Computed values

Ge3N2Sr9 in P-3m1; r²SCAN; electrons per atom (filled shells, Ge 4s): 1.8; band centre from the Fermi level (filled shells, Ge 4s): -6.90 eV; electrons per atom (filled shells, Ge 4p): 4.2; band centre from the Fermi level (filled shells, Ge 4p): -0.61 eV; electrons per atom (filled shells, N 2p): 4.9; band centre from the Fermi level (filled shells, N 2p): -1.65 eV